Computed values

Calculations on the metal atom (of those within 4 Å) whose 1s level changes most at interstitial H (charge +1) in a-InGaZnO₄ obtained at a quenching rate of 3 K ps⁻¹ with HSE06 on r²SCAN geometries (remark: such values missed their lab check; a learned potential made the glass; most sites include a lasting rearrangement of the glass) yield a magnitude of the ⁶⁷Zn quadrupole coupling constant C_Q, averaged over 7 sites where the metal is Zn of 26.0 MHz, a lowest absolute value of C_Q(⁶⁷Zn) across 7 Zn-occupied sites of 17.3 MHz, a largest absolute ⁶⁷Zn NQCC (C_Q) of 7 sites with Zn in that position of 44.2 MHz and a ⁶⁷Zn NQCC (C_Q) magnitude scatter (1σ, N = 7 Zn sites) of 8.8 MHz.